Simulation summary

DFT-PBEsol run on LaYScAlO6 (R3) finished: G_VRH = 88.71 GPa, Young's modulus E in the Hill approximation = 226.3 GPa, stiffness matrix element C11 = 328.7 GPa, stiffness matrix element C12 = 133.1 GPa, stiffness matrix element C13 = 89.78 GPa
SevenNet-l3i5 (machine-learned potential) run on Fe8Co4SnGe3 (P-43m) finished: bulk modulus B_0 = 130 GPa
DFT-PBEsol run on PtCu₅ intermetallic (P2/m, No. 10) (remark: without LO-TO splitting) finished: highest Γ-point phonon frequency = 267 cm^-1
SCAN run on Mg2MoInO6 (R3), -1% biaxial strain in the (0001) plane finished: net spin moment = 0.10 μB per atom
hybrid DFT (HSE06) run on Pd₅Mg intermetallic (C2/m, No. 12) finished: computed VBM–CBM gap = 0.00 eV
DFT-PBEsol run on Ir4AgCu (Amm2), -1.2% uniaxial strain along [010] finished: average volume per atom = 14.0 Å3/atom
MEAM (force field) run on Co₉Cu₅ intermetallic (Amm2, No. 38), (001) plane strained biaxially by +3.6%, remaining dimensions unchanged finished: energy relative to the unstrained structure = 26.53 meV atom⁻¹, average in-plane stress (σ_xx + σ_yy)/2 (tensile > 0) = 11.24 GPa
hybrid DFT (HSE06) run on AlB₄N₂P₃ (R3m, No. 160) finished: computed VBM–CBM gap = 0.00 eV
PBE0 run on rubidium chromium tin selenide (RbCrSnSe₄) (P1, No. 1), P1 site ordering, fraction of unlike pairs = 56% finished: computed VBM–CBM gap = 1.85 eV
DFT-PBEsol run on strontium nickel oxide (SrNi₃O₄) (P4/mmm, No. 123) (remark: doubtful) finished: heat of formation = -1.27 eV atom⁻¹
hybrid DFT (HSE06) run on Eu2MnH6 (P-3m1), on the lattice of Eu2MgH6 finished: net spin moment = 1.67 μB per atom
DFT (r2SCAN) run on Y₅SbBi₄ (I4/m, No. 87) finished: unit cell dimension a = 9.959 angstrom, lattice constant c = 6.297 angstrom, calculated density = 7.456 g/cm³, average nearest-neighbor distance = 3.133 angstrom